First-principles data

Within r2SCAN+rVV10, the etch step (*Ge)GeF3 + H2O(g) → *GeH + GeF3(OH)(g) (H2O breaking the last Ge-Ge back bond; once the site has reacted with 2 HF) on Ge(110) with a single hydrogen atom chemisorbed on each first-layer germanium atom (lateral cell size: 1.36 nm²) (remark: may include the relief of strain in an etched pit; other bonds change too) is found to have a Δμ per cell along the outward normal (final minus initial surface, any gaseous product removed) of 0.38 e Å.
the short-circuited TiN(111)/Pca2_1-HfO2(001)/TiN(111) heterostructure with each electrode terminated by its Ti plane (8 cation planes thick, rock-salt TiN strained to fit the film, abrupt single-domain model, polarization counted from cubic fluorite, with 1 O added for each outermost cation at its top interface) was studied in PBEsol on r2SCAN+rVV10 geometries (remark: not checked against measurements; such voltages were far off in lab checks, mostly with the wrong sign), where its built-in potential at zero displacement field (top minus bottom electron barrier) equals 0.03 V.
Within DFT (r2SCAN), H_i in a-In-Sc-O (In:Sc = 5:1) (mean across sites, EF at CBM, reservoir ½H2) (remark: a learned potential made the glass; not checked against measurements) is found to have a formation energy of the defect in the +1 charge state of -0.93 eV and a formation energy in charge state -1 (hydride configurations only for charge -1) of 1.26 eV.
A freestanding 1.73-nm-thick (010)-oriented thin film of zirconium disilicide (ZrSi2) [Cmcm, no. 63] (slab of 11 atomic planes cleaved to leave Si 2.14 Å above the underlying Zr plane on each face, conduction along [001] at 300 K) was studied in RPBE on rescaled r2SCAN geometries (remark: not checked against measurements), where its ballistic conductance per unit width at E − EF = -0.2 eV equals 13.3 G₀/nm, its ballistic conductance per unit width at E − EF = -0.1 eV equals 13.3 G₀/nm, its ballistic conductance per unit width at E − EF = +0.1 eV equals 11.4 G₀/nm and its ballistic conductance per unit width at E − EF = +0.2 eV equals 10.6 G₀/nm.
CH3CH(CH3)OH* dissociation to CH3CH(CH2)OH* + H* on CO/Mo(110) with 10.7 CO species/nm² (periodic surface cell of 1.12 square nanometres) was studied in RPBE//rev-vdW-DF2 (remark: the reactant is unbound in this method, so this means little), where its transition-state energy relative to the adsorbed reactant equals 2.98 eV.
Within PBEsol on r2SCAN geometries, vacancy-mediated migration of Cr in dimolybdenum carbide (Mo2C) [Pbcn, no. 60] (replacing molybdenum, paired with a molybdenum vacancy, with a < c < b) (remark: not checked against measurements) is found to have a solute–vacancy binding enthalpy at 0 K (positive when the pair is bound) of 0.14 eV.
gaseous IrO (name: iridium monoxide) was studied in binary-encounter-Bethe (BEB) theory on G0W0 levels//ωB97X-D3(BJ) (remark: not checked against measurements; a ground state's spin is unsure), where its maximum total EI cross section equals 8.83 Å² and its electron energy at the ionization cross section maximum equals 74 eV.
The Mg_Ga–V_Ga center in monoclinic gallium(III) oxide (4-fold O-coordinated Ga site (mean distance 1.84 Å) and 6-fold O-coordinated Ga site (mean distance 2.00 Å), total magnetic moment 2 μB for q = -2 and 1 μB for q = -3, metastable configuration for q = -3) was studied in DFT (r2SCAN) (remark: the pair isn't bound at some charges; the host also self-traps holes; its two charges lie on unlike sites; such barriers missed their lab check, and real ones can be far lower), where its non-radiative hole-capture barrier by Marcus theory, starting from charge state -3 equals 0.16 eV.